crystal; space group; functional; result
Ti₄NbNi₄P₄; I4/m, no. 87; DFT (r2SCAN); "Ni–P nearest-neighbor distance 2.20 Å; Ti–P nearest-neighbor distance 2.55 Å; Nb–P nearest-neighbor distance 2.57 Å"
Ca₄Fe₃CrO₁₀; P2₁/c, no. 14; r2SCAN+U; mean atomic volume 12 Å^3/atom